Compound & System & Theory & Remark & Result \\
\hline
CH$_{4}$ on the bare ZrN(100) surface & non-dissociative adsorption, θ = 0.73 nm⁻² & r²SCAN+rVV10 & the program warned about an electronic state & deformation energy of the surface 0.00 eV; deformation energy of the adsorbate 0.01 eV; interaction energy of the deformed adsorbate and surface -0.30 eV; nonlocal dispersion term of the adsorption energy -0.14 eV; zero-point energy change on adsorption 0.04 eV; highest harmonic wavenumber of the adsorbate 3149 cm-1 \\
MeOH adsorbed on GaAs(100)-(2×2), ending in As dimers with one H each & coverage 0.78 per nm², intact & r²SCAN+rVV10 & - & deformation energy of the surface 0.01 eV; deformation energy of the adsorbate 0.00 eV; interaction energy of the deformed adsorbate and surface -0.42 eV; nonlocal dispersion term of the adsorption energy -0.16 eV; zero-point energy change on adsorption 0.02 eV; highest harmonic wavenumber of the adsorbate 3657 cm-1 \\
atomic N adsorbed on GaN(10-10), with one OH on each top Ga and one H on each top N & coverage of 1.01 nm⁻² & r²SCAN+rVV10 & at best metastable, as a reacted form is lower in r2SCAN+rVV10; a bond of the surface opens & deformation energy of the surface 2.47 eV; interaction energy of the deformed adsorbate and surface -3.56 eV; nonlocal dispersion term of the adsorption energy -0.11 eV; zero-point energy change on adsorption 0.10 eV; highest harmonic wavenumber of the adsorbate 1140 cm-1 \\
PH$_{3}$ adsorption on Si(100)-2×1 with a single Br on each atom of every dimer & non-dissociative adsorption, θ = 0.85 nm⁻² & r²SCAN+rVV10 & - & deformation energy of the surface 0.00 eV; deformation energy of the adsorbate 0.00 eV; interaction energy of the deformed adsorbate and surface -0.17 eV; nonlocal dispersion term of the adsorption energy -0.10 eV; zero-point energy change on adsorption 0.02 eV; highest harmonic wavenumber of the adsorbate 2408 cm-1 \\
WF$_{6}$ adsorbate on chlorinated α-Al$_{2}$O$_{3}$(0001) with σ(terminal Cl) = 5.1 nm⁻² and σ(bridging OH) = 5.1 nm⁻² & non-dissociative adsorption, θ = 0.73 nm⁻² & r²SCAN+rVV10 & at best metastable, as a reacted form is lower in r2SCAN+rVV10 & deformation energy of the surface 0.16 eV; deformation energy of the adsorbate 0.02 eV; interaction energy of the deformed adsorbate and surface -0.44 eV; nonlocal dispersion term of the adsorption energy -0.27 eV \\
WF$_{6}$/β-Si$_{3}$N$_{4}$(10-10) adsorption system with site densities of 4.5 per nm² for NH$_{2}$ and 4.5 per nm² for NH & non-dissociative adsorption, θ = 0.76 nm⁻² & r²SCAN+rVV10 & a bond of the surface opens & deformation energy of the surface 2.38 eV; deformation energy of the adsorbate 2.97 eV; interaction energy of the deformed adsorbate and surface -6.62 eV; nonlocal dispersion term of the adsorption energy -0.37 eV \\
ZrCl$_{4}$ on OCH$_{3}$-functionalized α-cristobalite SiO$_{2}$(101) (4.9 OCH$_{3}$ per nm²) & non-dissociative adsorption, θ = 0.61 nm⁻² & r²SCAN+rVV10 & distant slab atoms move, so it may depend on the cell's size & deformation energy of the surface 0.57 eV; deformation energy of the adsorbate 0.90 eV; interaction energy of the deformed adsorbate and surface -2.53 eV; nonlocal dispersion term of the adsorption energy -0.59 eV; zero-point energy change on adsorption 0.02 eV; highest harmonic wavenumber of the adsorbate 387 cm-1 \\
MoCl$_{5}$ on C-type (bixbyite) In$_{2}$O$_{3}$(111) after fluorination to 3.4 bridging F per square nanometre & non-dissociative adsorption, θ = 0.56 nm⁻² & r²SCAN+rVV10 & at best metastable, as a reacted form is lower in r2SCAN+rVV10; a bond of the surface opens & deformation energy of the surface 2.61 eV; deformation energy of the adsorbate 1.75 eV; interaction energy of the deformed adsorbate and surface -6.75 eV; nonlocal dispersion term of the adsorption energy -0.62 eV; zero-point energy change on adsorption 0.04 eV; highest harmonic wavenumber of the adsorbate 701 cm-1 \\
pyridine adsorbed on hydroxylated monoclinic ZrO2(001), with 7.5 bridging OH per nm² & non-dissociative adsorption, θ = 0.93 nm⁻² & r²SCAN+rVV10 & - & deformation energy of the surface 0.43 eV; deformation energy of the adsorbate 0.02 eV; interaction energy of the deformed adsorbate and surface -1.52 eV; nonlocal dispersion term of the adsorption energy -0.40 eV \\
N2H4 adsorbed on fluorinated anatase TiO2(101), with 5.2 terminal F and 5.2 bridging F per nm² & coverage 0.86 per nm², intact & r²SCAN+rVV10 & - & deformation energy of the surface 0.95 eV; deformation energy of the adsorbate 0.17 eV; interaction energy of the deformed adsorbate and surface -2.15 eV; nonlocal dispersion term of the adsorption energy -0.22 eV; zero-point energy change on adsorption 0.12 eV; highest harmonic wavenumber of the adsorbate 3548 cm-1 \\
HNMe2 adsorbed on AlN(0001), with OH on three in four of the top Al atoms and H2O on the rest & non-dissociative adsorption, θ = 1.00 nm⁻² & r²SCAN+rVV10 & the slab has an unscreened polarization field; the surface is metastable, as it has a lower form; at best metastable, as a reacted form is lower in r2SCAN+rVV10 & deformation energy of the surface 0.18 eV; deformation energy of the adsorbate 0.01 eV; interaction energy of the deformed adsorbate and surface -0.83 eV; nonlocal dispersion term of the adsorption energy -0.21 eV \\
ZrCl$_{4}$ adsorbed on H-terminated Ge(111), with one H on each top Ge atom & non-dissociative adsorption, θ = 0.80 nm⁻² & r²SCAN+rVV10 & - & deformation energy of the surface 0.03 eV; deformation energy of the adsorbate 0.09 eV; interaction energy of the deformed adsorbate and surface -0.55 eV; nonlocal dispersion term of the adsorption energy -0.31 eV; zero-point energy change on adsorption 0.01 eV; highest harmonic wavenumber of the adsorbate 408 cm-1 \\
PH$_{3}$/graphite(0001) & non-dissociative adsorption, θ = 0.77 nm⁻² & r²SCAN+rVV10 & - & deformation energy of the surface 0.01 eV; deformation energy of the adsorbate 0.00 eV; interaction energy of the deformed adsorbate and surface -0.21 eV; nonlocal dispersion term of the adsorption energy -0.15 eV; zero-point energy change on adsorption 0.03 eV; highest harmonic wavenumber of the adsorbate 2395 cm-1 \\
SF$_{6}$ adsorbed on hydroxylated m-HfO$_{2}$(001), 7.6 bridging OH nm⁻² & non-dissociative adsorption, θ = 0.95 nm⁻² & r²SCAN+rVV10 & - & deformation energy of the surface 0.01 eV; deformation energy of the adsorbate 0.01 eV; interaction energy of the deformed adsorbate and surface -0.39 eV; nonlocal dispersion term of the adsorption energy -0.27 eV \\
N$_{2}$ on an otherwise clean Cu(100) surface & non-dissociative adsorption, θ = 0.99 nm⁻² & r²SCAN+rVV10 & - & deformation energy of the surface 0.05 eV; deformation energy of the adsorbate 0.01 eV; interaction energy of the deformed adsorbate and surface -0.33 eV; nonlocal dispersion term of the adsorption energy -0.13 eV; zero-point energy change on adsorption 0.03 eV; highest harmonic wavenumber of the adsorbate 2293 cm-1 \\
GaMe3 adsorbed on bare monoclinic WO3(001) & non-dissociative adsorption, θ = 0.92 nm⁻² & r²SCAN+rVV10 & at best metastable, as a reacted form is lower in r2SCAN+rVV10 & deformation energy of the surface 0.14 eV; deformation energy of the adsorbate 0.14 eV; interaction energy of the deformed adsorbate and surface -1.19 eV; nonlocal dispersion term of the adsorption energy -0.37 eV \\